First-principles data

crystal	symmetry	case	theory	remark	result
GaP	F-43m	Sb on P's site at the coherent twin boundary on (111), a rotation twin, charge 0, relative to its site in the bulk	r²SCAN (VASP)	not checked against measurements	site energy ΔE in a hexagonal (h) stacking environment, 1.2 Å from the centre of the planar defect towards the cation-terminated face -0.031 eV; relative energy of the site in a cubic-stacked layer 2.0 Å from the fault centre towards the anion-terminated face -0.011 eV; E_site at d = 4.3 Å from the fault center (cation-face side, cubic layer) -0.001 eV; relative energy of the site in a cubic-stacked layer 5.1 Å from the fault centre towards the anion-terminated face 0.000 eV; E_site at d = 7.5 Å from the fault center (cation-face side, cubic layer) 0.000 eV
SiC	F-43m	Ge on Si's site at the intrinsic stacking fault on (111), charge 0, relative to its site in the bulk	r²SCAN (VASP)	not checked against measurements	site energy ΔE in a hexagonal (h) stacking environment, 0.3 Å from the centre of the planar defect towards the cation-terminated face -0.007 eV; E_site (hexagonal stacking, 2.2 Å from the fault midplane toward the anion face) -0.017 eV; E_site at d = 2.8 Å from the fault center (cation-face side, cubic layer) 0.014 eV; relative energy of the site in a cubic-stacked layer 4.7 Å from the fault centre towards the anion-terminated face 0.002 eV; relative energy of the site in a cubic-stacked layer 12.3 Å from the fault centre towards the anion-terminated face 0.000 eV
Al	Fm-3m	Ir on Al's site at the intrinsic stacking fault on (111), relative to the bulk site	r²SCAN (VASP)	not checked against measurements; a relaxation didn't converge; the reference site may not be converged	site energy at 1.2 Å from the fault center (hexagonal stacking) 0.088 eV; site energy at 3.5 Å from the fault center (cubic stacking) 0.140 eV; site energy at 5.8 Å from the fault center (cubic stacking) -0.075 eV; site energy at 10.4 Å from the fault center (cubic stacking) -0.032 eV
Ru	P63/mmc	solute Ag on the (0001) surface, close-packed B step with a triangular microfacet, on unreconstructed stepped (01-19) with terraces averaging 10.5 Å wide between alternating A- and B-type steps, one Ag every 8.1 Å along the step, referenced to substitutional Ag on a mid-terrace top-layer Ru site	DFT (PBEsol)	not checked against measurements	site energy for substitution of a step-edge Ru atom -0.31 eV; site energy E_site of an impurity substituting for an outermost-layer Ru atom at the bottom of the step 1.17 eV; site energy of the solute adsorbed at the step, with a bulk reservoir for the extra ruthenium atom -0.30 eV; site energy as a terrace adatom (extra Ru atom referenced to the bulk) 0.18 eV